Simulation summary

Within optB88-vdW//r2SCAN+rVV10, aniline adsorbed on α-cristobalite SiO<sub>2</sub>(101) slab terminated with chlorine at 4.9 atoms/nm² (slab cell with a surface area of 1.63 nm²) (remark: not checked against measurements) is found to have an E<sub>ads</sub> of the molecule (negative = bound) of -0.54 eV.